formula; symmetry; case; method; remark; result
orthorhombic Pb2SnS3; Immm, no. 71; started as Imm2; hybrid DFT (HSE06); -; volume per atom 26.1 A^3/atom
Ta7Mo; R-3m; +1.2% uniaxial strain along [1-100]; DFT (PBEsol); -; "electronic density of states near the Fermi level (within about 0.2 eV) 1.134 states/eV per atom; total energy per atom referenced to zero strain 1.431 meV per atom; uniaxial tensile stress (negative in compression) 2.292 GPa"
AuCu I; -; +1.6% uniaxial strain along [110], other dimensions held; HSEsol; -; electronic density of states near the Fermi level (within about 0.2 eV) 0.246 states/eV per atom
orthorhombic Ni2CoAl3; Cmmm, no. 65; on the lattice of Ru2CoAl3; DFT (PBEsol); -; "electronic density of states near the Fermi level (within about 0.2 eV) 0.596 states/eV per atom; spin polarization around the Fermi energy -9.25 %; maximum atom-resolved spin moment 0.477 Bohr magnetons"
monoclinic C18H8N4O2; C2/m, no. 12; at 2 GPa; DFT (r2SCAN); doubtful; average electron effective mass 1.28 m_0
rhombohedral Pb2Se3; R-3m, no. 166; -; DFT-LDA; -; electronic density of states near the Fermi level (within about 0.2 eV) 0.530 states/eV per atom
hexagonal CaMnPH; P6_3mc, no. 186; -; MS-B86bl; "not the ground state; doubtful: it relaxed to a cell whose proportions differ from the given one's by over 8%"; volume per atom 18.3 A^3/atom
tetragonal Fe2Al3; I4/mmm, no. 139; -; MACE-MPA-0 (machine-learned potential); -; "stiffness matrix element C44 136.5 GPa; Poisson's ratio νH in the Hill approximation 0.231; polycrystalline longitudinal elastic wave velocity vl 7.300 km s⁻¹; polycrystalline transverse sound velocity 4.319 km s⁻¹; Debye temperature (elastic) 618.9 K"
monoclinic MnFe3; P2/m, no. 10; -; MEAM (force field); -; wavenumber of the lowest-lying optical phonon at the Brillouin zone centre (negative if imaginary) 112.6 cm^-1
PdTaNbTe6; Cm; -; rev-vdW-DF2; doubtful: it includes the strain energy of another functional's geometry; formation energy per atom -0.31 eV atom⁻¹
orthorhombic MnRuCo3Ni3; Amm2, no. 38; -; PET-OMat-S (machine-learned potential); -; formation energy per atom 0.05 eV atom⁻¹
monoclinic ZrW2MoSe3S5; Pm, no. 6; -; GFN1-xTB (tight binding); doubtful: it relaxed to a cell whose proportions differ from the given one's by over 8%; electronic density of states near the Fermi level (within about 0.4 eV) 0.287 states/eV per atom